First-principles data

formula; symmetry; case; method; surface energy σ [J m-2]
(10-11) LaAuCd surface; P-62m; -; PBEsol; 1.1
(101) Cu4FeGe2S7 surface; C2; -; r²SCAN; 0.5
V5B6; Cmmm; (131) surface; r²SCAN; 3.2
(10-10) ScFe6Ge6 surface; P6/mmm; -; r²SCAN; 1.4